We ran SOGGA on ordered Hf$_{1.5}$Zr$_{1.5}$GaO (No. 8) and found that its energy of formation is -1.42 eV/atom.

We ran r2SCAN+D3(BJ)-ATM on ordered GaSe$_{0.25}$S$_{0.75}$ (No. 12) and found that its energy of formation is -0.79 eV/atom.

We ran PET-OMat-S (machine-learned potential) on Fe$_{2}$PtPd (No. 123) and found that its energy of formation is -0.14 eV/atom.

We ran DFT (LDA) on K$_{2}$MnI$_{2}$Cl$_{4}$ (No. 139) (remark: doubtful: it includes the strain energy of another functional's geometry) and found that its energy of formation is -1.39 eV/atom.